First-principles data

| compound | space group | theory | result |
|---|---|---|---|
| AlSc6Te2 | P-62m | r²SCAN | colour CIELAB (L*) 74; colour CIELAB (a*) 2; colour CIELAB (b*) 8; colour CIELAB (C*) 8 |
| Ni25Ba6S27 | Pm-3m | r²SCAN | energy of formation -0.83 eV per atom |
| TlZnDy | P63/mmc | r²SCAN | width of hyperbolic range 0.16 eV; mean interband ε2 from 800 to 2500 nm 37 |
| In2TiMg5 | Amm2 | r²SCAN | nearest neighbours (Ti–In) 3.02 Å; nearest neighbours (Mg–Mg) 3.05 Å; nearest neighbours (Mg–In) 3.06 Å |
| Y2CoPt3Ge4 | P-4m2 | r²SCAN | energy of formation -0.85 eV per atom |
| Co3Cu | R-3m | r²SCAN | width of hyperbolic range 0.00 eV; mean interband ε2 from 800 to 2500 nm 32 |
| ZnIr5Y6 | Immm | r²SCAN | permittivity at 633 nm (ε1) -6.4; permittivity at 633 nm (ε2) 9.6 |
| Y5LaSb6 | C2/m | r2SCAN+rVV10 | energy of formation -1.42 eV per atom |
| SnAg2 | I4/mmm | r²SCAN | wavelength (dip in reflectance) 600 nm; reflectance (dip in reflectance) 61 % |
| LuAcS3 | Cmcm | r²SCAN | calculated least direct gap 1.76 eV; calculated band gap with spin-orbit coupling 1.25 eV |
| RbTl2GeS3 | C2/m | HSE | calculated least direct gap 2.43 eV; calculated band gap with spin-orbit coupling 2.04 eV; calculated least direct gap with spin-orbit coupling 2.20 eV |
| Sc5Cu2 | C2/c | r²SCAN | resistivity times mean free path along worst axis 71.7 ×10⁻¹⁶ Ω m² |
| BaZn5 | Cmcm | r²SCAN | electrons per atom (filled shells, Ba 5p) 6.0; band centre from the Fermi level (filled shells, Ba 5p) -13.79 eV; electrons per atom (filled shells, Zn 3d) 10; band centre from the Fermi level (filled shells, Zn 3d) -7.45 eV |
| NbCoSn | F-43m | r²SCAN | bulk over shear modulus 1.98; longitudinal sound speed 5.73 km/s; transverse sound speed 3.15 km/s; mean sound speed 3.51 km/s; Debye temperature 404 K; minimum lattice thermal conductivity 1.0 W/(m K) |
| BiTeI | P63mc | r2SCAN+rVV10 | mean Bader charge (Bi) 0.90 e; mean Bader charge (Te) -0.43 e; mean Bader charge (I) -0.47 e |
| GaBa4I2Br | P2/m | r2SCAN+rVV10 | resistivity times mean free path along worst axis 67.9 ×10⁻¹⁶ Ω m² |